Simulation summary

When C diffusion along the coincidence interface of Rh(111) with N-terminated wurtzite AlN(000-1) (matched at 4:3 surface cells, rotated by 30°, AlN strained by -0.1% and -0.1%) is calculated with RPBE (remark: the same calculation in r2SCAN missed its lab check; an idealized interface), the migration barrier of the interstitial C (along [-101]) is 1.31 eV and the migration barrier of the interstitial C (along [1-21]) is 1.31 eV.